First-principles data

Compound & Symmetry & System & Functional & Remark & Result \\
\hline
Ni$_{2}$Pd & P6$_{3}$/mmc & P = 5 GPa & DFT (PBEsol) & - & DOS near E$_{F}$ (about ±0.2 eV) 1.960 states/eV per atom; spin polarization near the Fermi level -69.61 %; largest local spin magnetic moment μ$_{spin}$ 0.638 Bohr magnetons \\
PbNa & P4/mmm & - & r2SCAN meta-GGA & - & c$_{13}$ 16.10 GPa; c$_{33}$ 43.74 GPa; c$_{44}$ 14.37 GPa; Poisson's ratio (Voigt–Reuss–Hill average) 0.270; longitudinal wave velocity of the polycrystalline aggregate 2.669 km s⁻¹; transverse sound velocity v$_{t}$ of the polycrystalline aggregate 1.499 km s⁻¹ \\
HfCoNiSi2 & I-4m2 & +3.6% shear strain between [001] and [110] & DFT (PBEsol) & - & DOS near E$_{F}$ (about ±0.2 eV) 0.700 states/eV per atom; spin polarization near the Fermi level 4.77 %; largest local spin magnetic moment μ$_{spin}$ 0.258 Bohr magnetons; E$_{strain}$ 5.771 meV/atom; shear stress σ$_{s}$ 3.901 GPa \\
K5Ag3 & P3m1 & - & DFT (PBE) & - & V/N 52.3 Å^3/atom \\
TiHfLaKO$_{6}$ & F$\bar{4}$3m & - & LAK & doubtful & reciprocal of the direction-averaged inverse hole effective mass 1.349 m_e \\
PbZrSrBaO$_{6}$ & Pmmm & - & DFT (PBEsol) & - & density 6.918 g/cm^3; mean nearest-neighbor separation 2.254 Å; unit-cell edge length a 4.217 Å; b-axis lattice constant 5.920 Å; lattice parameter c 5.954 Å; Pb-site bond length averaged over the 6 nearest neighbours 2.129 Å \\
PbCdMg$_{2}$ & Pmm2 & under biaxial strain of -3% in the (100) plane & MACE-MPA-0 (machine-learned potential) & - & V/N 24.1 Å^3/atom \\
VHfSSe$_{3}$ & - & two-dimensional (2D) nanosheet & DFT (PBE) & - & calculated bandgap 0.00 eV \\